Simulation summary

With PET-OMat-S (machine-learned potential), we obtain for hexagonal Hf<sub>2</sub>N<sub>2</sub>S (space group P6<sub>3</sub>/mmc, #194) a mean atomic volume of 14.3 Å³/atom.

Calculations on rhombohedral PbSi<sub>5</sub>N<sub>8</sub> (space group R-3m, #166) with r2SCAN yield a mean atomic volume of 9.4 Å³/atom.